Simulation summary

| compound | case | functional | remark | result |
|---|---|---|---|---|
| a-GaZnO (Ga:Zn = 1:5) | Zn atom (bonded to 4 O; 3.55 Å from the defect) at an O vacancy holding one H (charge +1; as H on metal; the missing O was bonded to 4 Zn; nearest metals Zn at 1.6 Å, Zn at 2.0 Å, Zn at 2.1 Å, Zn at 2.9 Å and Zn at 3.5 Å) | LAK on r2SCAN geometries | such values missed their lab check; a learned potential made the glass | quadrupole coupling C_Q of ⁶⁷Zn -11.0 MHz |
| a-In–Ga–Zn–O with cation ratio In:Ga:Zn = 3:2:1 | Zn atom (neighbours O at 1.95, 1.96 and 1.97 Å; H at 1.85 Å; nearest metal Zn at 3.09 Å; 1.85 Å from the defect) at an O vacancy holding one H (charge +1; as H on metal; the missing O was bonded to 1 In, 1 Ga and 2 Zn; nearest metals In at 2.0 Å, Zn at 2.1 Å, Zn at 2.3 Å, Ga at 2.5 Å and In at 3.6 Å) | LAK on r2SCAN geometries | such values missed their lab check; a learned potential made the glass; includes a lasting rearrangement of the glass; the sign means little, as η is near 1 | quadrupole coupling C_Q of ⁶⁷Zn 24.7 MHz; field-gradient asymmetry η 0.91 |